Simulation summary

formula	symmetry	case	functional	remark	result
zirconium (Zr)	P6₃/mmc, No. 194	Mg diffusion by exchange with a vacancy, substituting for Zr, as a complex with a vacant Zr site	r²SCAN	-	magnetic moment of the magnesium atom in the minimum-energy configuration 0 Bohr magnetons; ΔV_rel (ground state) -11.6 Å³; minimum Mg-Zr distance in the ground state 3.16 Å
tantalum nitride (TaN)	P6̄m2, No. 187	Mgᵢ	r²SCAN	-	local magnetic moment on Mg 0 Bohr magnetons; V_rel 14.7 Å³; shortest Mg-N interatomic distance 1.84 Å; shortest Mg-Ta interatomic distance 2.37 Å
hafnium (Hf)	P6₃/mmc, No. 194	Mg diffusion by exchange with a vacancy, substituting for Hf, as a complex with a vacant Hf site	r²SCAN	-	magnetic moment of Mg at the transition state 0.01 Bohr magnetons; defect relaxation volume in the saddle-point configuration -10.5 Å³; minimum Mg-Hf distance at the transition state 2.98 Å
Ti₂AlN	P6₃/mmc, No. 194	diffusion of interstitial Mg	r²SCAN	a structure wasn't relaxed in its final electronic state	magnetic moment of Mg at the transition state 0 Bohr magnetons; defect relaxation volume in the saddle-point configuration 16.3 Å³; minimum Mg-Al distance at the transition state 2.34 Å; minimum Mg-Ti distance at the transition state 2.77 Å